Al2 Ba1 Sn3 (space group P6/mmm, hexagonal), constrained to the BaGa2Sn3 lattice
functional: TM
remark: doubtful
density of states within about 0.2 eV of the Fermi level: 0.481 states/eV per atom

N2 Sc1 Ti2 (space group Immm, orthorhombic)
functional: r2SCAN-L
density of states within about 0.2 eV of the Fermi level: 0.536 states/eV per atom

Ni3 Zr5 (space group P4/mmm, tetragonal)
functional: WC
density of states within about 0.2 eV of the Fermi level: 1.058 states/eV per atom

Ca1 Ir2 Si1 Sn1 (space group I4mm, tetragonal)
functional: LAK
density of states within about 0.2 eV of the Fermi level: 0.268 states/eV per atom